{"formula": "reaction Ir(MeCp)* + O* → Ir* + cyclo[C(CH3)(O)CHCHCHCH]* on Ir(111)", "xc": "rev-vdW-DF2", "remark": "this method missed its lab check; the saddle is only one stage's, and another may be higher; a much lower path may exist; DFT didn't follow the whole path", "activation barrier from the separately adsorbed reactants [eV]": 1.99}
{"formula": "reaction Ru(EtCp)(dmpd)* + H* → Ru(dmpd)* + EtCpH* on Ru(0001)", "case": "EtCpH: 1-ethylcyclopentadiene, dmpd: 2,4-dimethylpentadienyl", "xc": "rev-vdW-DF2", "remark": "this method missed its lab check; an adsorbed state has a lower form, perhaps behind a barrier; the path may rise further; only an estimate, as no saddle converged", "activation barrier from the separately adsorbed reactants [eV]": 0.86}
{"formula": "the reaction MoOCl3* + Si(CH3)3* → MoOCl2* + SiCl(CH3)3* on Mo(110)", "xc": "RPBE//rev-vdW-DF2", "remark": "only an estimate, as no saddle converged", "activation barrier from the separately adsorbed reactants [eV]": 2.13}
{"formula": "*C2H5 + *O → *CH3CH + *OH on Rh(111)", "xc": "RPBE//rev-vdW-DF2", "activation barrier from the separately adsorbed reactants [eV]": 1.44}
{"formula": "Al(C2H5)3Cl(ads) + TiCl3(ads) → Al(C2H5)2Cl(ads) + Ti(C2H5)Cl3(ads) on Al-terminated γ-TiAl(110)", "xc": "optB88-vdW//rev-vdW-DF2", "remark": "the same calculation in rev-vdW-DF2 missed its lab check; the barrier may be too low, as DFT didn't follow the whole path", "activation barrier from the separately adsorbed reactants [eV]": 0.34}